DFT results

A Zr atom (bonded to 7 O at 2.02 to 2.31 Å; 2.2 Å from the defect's centre; 6.3 Å into the orthorhombic Hf0.5Zr0.5O2 from the interface) at an O vacancy (charge +2; 5.7 Å into the orthorhombic Hf0.5Zr0.5O2 from the interface) in a stack of o-Hf₀.₅Zr₀.₅O₂(100)/a-SiO₂ heterostructure was studied in HSE (remark: one small model of the interface; the alloy is an ordered stand-in; atoms move off their sites; the defect has rebonded away from its first site), where its ground-state IAO charge of Zr equals 1.63 e.